Computed values

Crystal  Space group  System  Method  Result
Ge₅Si₃  No. 6  neutral Si-on-Ge antisite (site 5 of 5), 32-atom host supercell, Ge-rich regime  MACE-MPA-0 (machine-learned potential)  formation energy -0.10 eV
LaY2Ga6  R-3m  -  r2SCAN  mass per unit volume 6.199 g/cm^3; average distance from each atom to its closest neighbor 2.696 Å; unit-cell parameter a 7.310 Å; c 12.77 Å; mean nearest-neighbour (NN) distance of lanthanum for a coordination number of 12 3.239 Å; mean nearest-neighbour (NN) distance of yttrium for a coordination number of 12 3.233 Å